Calculated properties

Calculations on anatase TiO2 (I41/amd) containing 9.1×10²⁰ cm⁻³ substitutional Ce on Ti sites (3.12% site fraction) (periodic neutral impurities, r2SCAN lattice of the undoped host, spin-orbit coupling neglected) with TASK on r²SCAN geometries (remark: not checked against measurements) yield a mean energy of the Ce f level in the conduction band (above the valence band edge) of 3.45 eV, a bottom of the Ce f level in the conduction band (above the valence band edge) of 3.16 eV, a top of the Ce f level in the conduction band (above the valence band edge) of 3.68 eV, a filling of the Ce f level in the conduction band of 0.0 % and a share on Ce of the Ce f level in the conduction band of 77 %.